DFT results

Mg-doped AlSb (F-43m, 5.4×10²⁰ cm⁻³, 3.12% of Al sites substituted), neutral dopant repeated periodically, cell clamped at the dopant-free r2SCAN+rVV10 lattice, SO coupling ignored / LAK on r2SCAN geometries (remark: not checked against measurements) / energy of the conduction valley at L relative to the band edge (undoped host): 0.216 eV / change on doping in the energy of the conduction valley at L relative to the band edge: 0.006 eV / energy of the conduction valley at Γ relative to the band edge (undoped host): 0.706 eV / change on doping in the energy of the conduction valley at Γ relative to the band edge: 0.018 eV
bulk GaAs (F-43m) in which Sn substitutes for 6.25% of the As (N_Sn = 1.4×10²¹ cm⁻³), periodic charge-neutral doping, pristine r2SCAN lattice constants, SOC not included / DFT-r2SCAN (remark: not checked against measurements) / energy of the conduction valley at L relative to the band edge (undoped host): 0.411 eV / change on doping in the energy of the conduction valley at L relative to the band edge: -0.044 eV
GaSb (F-43m) with Si on 1.56% of the Ga sites (2.7×10²⁰ cm⁻³), periodic array of neutral dopants, at the undoped r2SCAN+rVV10 lattice, no spin-orbit coupling / DFT-r2SCAN (remark: not checked against measurements) / energy of the conduction valley at L relative to the band edge (undoped host): 0.194 eV / change on doping in the energy of the conduction valley at L relative to the band edge: 0.045 eV / energy of the conduction valley at 0.81 of the way from Γ to X relative to the band edge (undoped host): 0.558 eV / change on doping in the energy of the conduction valley at 0.81 of the way from Γ to X relative to the band edge: 0.031 eV
bulk GaSb (F-43m) in which Si substitutes for 6.25% of the Sb (N_Si = 1.1×10²¹ cm⁻³), neutral dopant repeated periodically, cell clamped at the dopant-free r2SCAN+rVV10 lattice, SO coupling ignored / TASK on r2SCAN geometries (remark: not checked against measurements) / energy of the conduction valley at L relative to the band edge (undoped host): 0.225 eV / change on doping in the energy of the conduction valley at L relative to the band edge: -0.040 eV / energy of the conduction valley at 0.81 of the way from Γ to X relative to the band edge (undoped host): 0.683 eV / change on doping in the energy of the conduction valley at 0.81 of the way from Γ to X relative to the band edge: -0.060 eV